MgRhZn (Imma) (on the lattice of MgAgZn) was studied in WC, where its average DOS within approximately ±0.2 eV of the Fermi level equals 0.792 states/eV per atom.